{"formula": "HfSn₃F₁₀", "sg": "Pmmm, #47", "xc": "AM05", "formation enthalpy [eV atom⁻¹]": -2.84}
{"formula": "ordered GaP₀.₈₇₅As₀.₁₂₅", "sg": "R3, #146", "case": "+1% biaxial strain in the (0001) plane", "xc": "PBEsol", "volume per atom [Å³/atom]": 18.9}